{"compound": "Ca2Pt3O8", "space_group": "R-3m", "method": "WC", "mean electron effective mass [m_e]": 1.55}
{"compound": "monoclinic SnPtSSe3", "space_group": "C2/m", "method": "GLLB-SC", "remark": "doubtful", "mean electron effective mass [m_e]": 0.72}
{"compound": "monoclinic Al5As2PSb2", "space_group": "C2", "method": "WC", "remark": "doubtful", "mean electron effective mass [m_e]": 0.32}
{"compound": "tetragonal GeS2", "space_group": "P42/nmc", "system": "ultrathin sheet, 2 layers", "method": "PBE+D3(BJ)", "mean electron effective mass [m_e]": 0.26}